DFT results

Crystal	Space group	Functional	Result
Ni(SO4)2	C2/m	r²SCAN+U+rVV10	electron DOS mass m_de 6.1 m₀; conduction band effective density of states N_c at room temperature 3.7e+20 per cm³; E(next same-spin CB) − E(lowest CB) 0.57 eV; separation between the spin-up and spin-down conduction band minima 1.51 eV; hole effective mass m_p* 8.4 m₀; valence-band density-of-states effective mass 8.9 m₀
orthorhombic Ba2BiFeO5	No. 36	r²SCAN+U	electron DOS mass m_de 11 m₀; conduction band effective density of states N_c at room temperature 9.1e+20 per cm³; E(next same-spin CB) − E(lowest CB) 0.00 eV; hole effective mass m_p* 5.6 m₀; valence-band density-of-states effective mass 7.0 m₀; effective density of states for holes at room temperature 4.6e+20 per cm³
rhombohedral Li3DySe3	No. 148	DFT-r2SCAN	electron DOS mass m_de 3.7 m₀; conduction band effective density of states N_c at room temperature 1.8e+20 per cm³; gap to the next-higher conduction band 0.14 eV; hole effective mass m_p* 0.70 m₀; valence-band density-of-states effective mass 0.96 m₀; effective density of states for holes at room temperature 2.4e+19 per cm³
rhombohedral CsBe2VCl8	No. 148	r²SCAN+U+rVV10	electron DOS mass m_de 3.7 m₀; conduction band effective density of states N_c at room temperature 1.8e+20 per cm³; E(next same-spin CB) − E(lowest CB) 1.47 eV; separation between the spin-up and spin-down conduction band minima 1.29 eV; hole effective mass m_p* 4.0 m₀; valence-band density-of-states effective mass 5.7 m₀
Eu2IrH5	I4mm	DFT-r2SCAN	electron DOS mass m_de 0.75 m₀; conduction band effective density of states N_c at room temperature 1.6e+19 per cm³; E(next same-spin CB) − E(lowest CB) 0.37 eV; separation between the spin-up and spin-down conduction band minima 0.14 eV; hole effective mass m_p* 43 m₀; valence-band density-of-states effective mass 33 m₀
Fe(NH3)2PO4	Pnma	r²SCAN+U	electron DOS mass m_de 26 m₀; conduction band effective density of states N_c at room temperature 3.3e+21 per cm³; E(next same-spin CB) − E(lowest CB) 0.00 eV; hole effective mass m_p* 23 m₀; valence-band density-of-states effective mass 16 m₀; effective density of states for holes at room temperature 1.5e+21 per cm³
ScGaMoO6	P42nm	DFT-r2SCAN	electron DOS mass m_de 1.6 m₀; conduction band effective density of states N_c at room temperature 5.2e+19 per cm³; gap to the next-higher conduction band 0.33 eV; hole effective mass m_p* 2.1 m₀; valence-band density-of-states effective mass 2.1 m₀; effective density of states for holes at room temperature 7.5e+19 per cm³
monoclinic TiNbO4	No. 14	r²SCAN+U	electron DOS mass m_de 2.0 m₀; conduction band effective density of states N_c at room temperature 7.2e+19 per cm³; E(next same-spin CB) − E(lowest CB) 0.00 eV; hole effective mass m_p* 5.9 m₀; valence-band density-of-states effective mass 15 m₀; effective density of states for holes at room temperature 1.5e+21 per cm³
rhombohedral NaGdPo2	No. 166	r²SCAN+rVV10	electron DOS mass m_de 1.0 m₀; conduction band effective density of states N_c at room temperature 2.5e+19 per cm³; E(next same-spin CB) − E(lowest CB) 0.20 eV; hole effective mass m_p* 0.54 m₀; valence-band density-of-states effective mass 0.99 m₀; effective density of states for holes at room temperature 2.5e+19 per cm³
orthorhombic KSCN	-	DFT-r2SCAN	electron DOS mass m_de 1.7 m₀; conduction band effective density of states N_c at room temperature 5.7e+19 per cm³; gap to the next-higher conduction band 0.00 eV; hole effective mass m_p* 1.7 m₀; valence-band density-of-states effective mass 3.1 m₀; effective density of states for holes at room temperature 1.4e+20 per cm³
monoclinic Li3TlIn2O6	No. 12	DFT-r2SCAN	electron DOS mass m_de 0.36 m₀; conduction band effective density of states N_c at room temperature 5.4e+18 per cm³; gap to the next-higher conduction band 3.75 eV; hole effective mass m_p* 2.4 m₀; valence-band density-of-states effective mass 9.1 m₀; effective density of states for holes at room temperature 6.9e+20 per cm³
monoclinic RbSbO2	No. 15	DFT-r2SCAN	electron DOS mass m_de 1.1 m₀; conduction band effective density of states N_c at room temperature 2.8e+19 per cm³; gap to the next-higher conduction band 1.44 eV; hole effective mass m_p* 2.9 m₀; valence-band density-of-states effective mass 7.0 m₀; effective density of states for holes at room temperature 4.7e+20 per cm³